Simulation summary

We ran DFT (r2SCAN) on K2CaCdSb2 (P-4m2, no. 115) and found that its formation energy from the elements is -0.8 eV atom⁻¹.

We ran hybrid DFT (HSE06) on AuAgCl6 (R-3, no. 148) and found that its formation energy from the elements is -0.2 eV atom⁻¹.

When Ti4ZrV3Ge4 (I-42m, no. 121) is calculated with DFT (PBEsol), the formation energy from the elements is -0.6 eV atom⁻¹.

We ran r²SCAN+rVV10 on GeTe2 (I4/mmm, no. 139) and found that its formation energy from the elements is 0.1 eV atom⁻¹.

We ran DFT (LDA) on Cu2SnSSe2 (Cmc21, no. 36) (remark: doubtful: it includes the strain energy of another functional's geometry) and found that its formation energy from the elements is -0.3 eV atom⁻¹.

When PtNi2Ga (P4/mmm, no. 123) is calculated with optB88-vdW, the formation energy from the elements is -0.3 eV atom⁻¹.

When ordered TiSi0.75Ge0.25 (Cmmm, no. 65) is calculated with vdW-DF3-opt1, the formation energy from the elements is -0.5 eV atom⁻¹.

When ordered PbS0.6Se0.4 (C2/m, no. 12) is calculated with PET-OMAD-S (machine-learned potential), the formation energy from the elements is -0.5 eV atom⁻¹.

When YTiB4 (Pmmm, no. 47) (superlattice with 1/1 periodicity) is calculated with DFT (PBEsol), the formation energy from the elements is -0.8 eV atom⁻¹.

When Au2GeS3 (Cc, no. 9) is calculated with hybrid DFT (HSE06), the formation energy from the elements is -0.1 eV atom⁻¹.

When ZrSiC2 (P3m1, no. 156) is calculated with hybrid DFT (HSE06) (remark: doubtful: it includes the strain energy of another functional's geometry), the formation energy from the elements is -0.1 eV atom⁻¹.

We ran SevenNet-l3i5 (machine-learned potential) on Sr3Sc2Ag2O5Se2 (I4/mmm) and found that its formation energy from the elements is -2.4 eV atom⁻¹.

When HfAg2In (F-43m, no. 216) is calculated with DFT (LDA), the formation energy from the elements is -0.1 eV atom⁻¹.

When MgZrCuAg (F-43m, no. 216) is calculated with hybrid DFT (HSE06), the formation energy from the elements is -0.1 eV atom⁻¹.

We ran r²SCAN+rVV10 on HfPt2Se5Te (Cm, no. 8) and found that its formation energy from the elements is -0.7 eV atom⁻¹.

When Hg2Al (P63mc) is calculated with DFT (PBEsol), the formation energy from the elements is 0.1 eV atom⁻¹.